Computed values

| Compound | Space group | System | experimental value | Theory | Remark | Result |
|---|---|---|---|---|---|---|
| AlYO<sub>3</sub>(11-20) surface | P3m1, trigonal | 5.0 Å thick layer | - | PBE | doubtful: it includes the strain energy of another functional's geometry | surface energy per unit area 0.2 J/m2 |
| Ge<sub>5</sub>C<sub>3</sub> | P-43m, cubic | - | - | LDA | - | G<sub>H</sub> 98.87 GPa; VRH Young's modulus 241.8 GPa; max. Γ phonon freq. (computed cell) 619.6 1/cm; mixing energy relative to C and Ge in the Fd-3m structure 611.0 meV/atom; VRH Poisson's ratio 0.223; Vickers hardness (empirical model) 14.93 GPa |
| MnNiCo<sub>2</sub>Pd<sub>12</sub> | I4/mmm, tetragonal | - | - | SevenNet-l3i5 (machine-learned potential) | - | volume per atom 15 A^3/atom |
| ordered Zr<sub>0.5</sub>Ti<sub>0.5</sub>SeTe | - | iodine-on-selenium substitution (next to 2 Ti and 1 Zr) in a sheet, with 25% iodine | - | LDA | - | N(E) within ~0.4 eV of E<sub>F</sub> 0.460 states/eV per atom |
| In<sub>6</sub>P<sub>4</sub>SbAs | C222, orthorhombic | - | - | HSE06 | doubtful: it includes the strain energy of another functional's geometry | alloy formation enthalpy from the I-4m2 parent compounds In<sub>3</sub>P<sub>2</sub>As and In<sub>3</sub>P<sub>2</sub>Sb 2.640 meV/atom |
| Y3ScO6 | R3 | neutral O vacancy (site 1 of 2), 30-atom cell, from the pure elements | - | LDA | - | formation energy 7.3 eV |
| NiCu(11-20) surface | P-6m2, hexagonal | 7.4 Å thick layer | - | PBEsol | - | surface energy per unit area 2.4 J/m2 |
| HfTaRu<sub>2</sub>O<sub>8</sub> | C2/m, monoclinic | - | - | PBEsol | - | magnetic moment 0.1 μ_B/atom |
| Ti3Ta3Ru4Cu2 | P-3m1 | Sc substituting for Ti (14-fold site), 8.33% Sc | - | r2SCAN | - | unit-cell parameter a 4.385 Å; cell length c 10.81 Å; average distance from the dopant site to its 14 nearest neighbors 2.904 Å; change in average atomic volume 0.513 % |
| MgCdZn2S4 | P3m1 | (11-20) surface, 9.9 Å film | - | PBE | - | electron affinity 3.8 eV |
| NaLi<sub>5</sub>ZnGa<sub>2</sub> | Cm, monoclinic | - | - | PET-OMat-S (machine-learned potential) | doubtful | volume per atom 19 A^3/atom |
| BiSb<sub>3</sub>Se<sub>4</sub>Te<sub>2</sub> | Pm, monoclinic | sheet, thickness of 2 layers | - | PBE+D3(BJ) | - | cleavage energy 0.4 J/m2 |
| TaVMoWO<sub>11</sub> | R3m, rhombohedral | - | - | r²SCAN+rVV10 | doubtful: it includes the strain energy of another functional's geometry | formation enthalpy -2.4 eV atom⁻¹ |
| zinc metagermanate | Cm, monoclinic | - | - | SCAN | doubtful | N(E) within ~0.4 eV of E<sub>F</sub> 0.023 states/eV per atom |
| zinc-blende GaSb | F-43m | - | - | PBEsol | - | volume per atom 29 A^3/atom |
| Mo3S4Te2 | Cm | - | - | MACE-MPA-0+D3(BJ) (machine-learned potential) | - | wavenumber of the lowest-lying optical phonon at the Brillouin zone centre (negative if imaginary) 95.65 1/cm |
| ordered PbTe<sub>0.5</sub>Se<sub>0.5</sub> | Cm, monoclinic | - | - | revTPSS | - | formation enthalpy -0.4 eV atom⁻¹ |
| NaAlSi | - | (100) film, thickness ~8 Å, Mg replacing the outermost Al atoms | - | r2SCAN | - | work function 3.8 eV |
| TaWSe4 | P-6m2 | P substituting for Se (next to 3 W), 1 in 16 | - | PBE+D3(BJ) | - | unit-cell parameter a 3.354 Å; cell length c 12.55 Å; average distance from the dopant site to its 3 nearest neighbors 2.420 Å; change in average atomic volume -1.082 % |
| plumbous bromide | Pnma, orthorhombic | sheet, 1 layer thick | - | LDA | - | cleavage energy 0.2 J/m2 |
| cubic tin(IV) oxide | Pa-3, cubic | - | SnO2 (cassiterite, P42/mnm): density = 7.02 g/cm³ (mean value for mineral) | PBE | - | unit-cell parameter a 5.175 Å; crystallographic density D<sub>x</sub> 7.223 g/cm^3; mean NN distance 2.113 Å; shortest interatomic distance 2.113 Å |
| ordered Ge<sub>0.125</sub>Si<sub>0.875</sub> | R3, rhombohedral | bismuth-on-germanium substitution, site fraction 1/4 | - | r2SCAN | - | energy of substitution 1.2 eV |
| rubidium hexabromotellurate(IV) | Fm-3m, cubic | - | - | r2SCAN | - | volume per atom 36 A^3/atom |
| NiAgAl<sub>2</sub>(11-20) surface | R3m, rhombohedral | 5.7 Å thick layer | - | PBE | doubtful | N(E) within ~0.2 eV of E<sub>F</sub> 0.633 states/eV per atom |